Simulation summary

According to rev-vdW-DF2//r2SCAN+rVV10, the reaction O-SiH3* + H → O-SiH2* + H2 (hydrogen abstraction by a radical; following O-H* + SiH3(NiPr2) → O-SiH3* + HNiPr2; the grafted Si is bonded to one O of the surface) on α-cristobalite SiO₂(101) with a single-silanol surface concentration of 4.9 × 10¹⁴ cm⁻² (1.63 nm² cell) (remark: not checked against measurements) has a reaction barrier with respect to the adsorbed initial state of 0.00 eV, a saddle-point energy relative to the reactant asymptote of -0.09 eV, a reverse barrier from the adsorbed products of 0.72 eV and an overall Ea (max. rise from any state to a later state, incl. desorption) of 0.07 eV.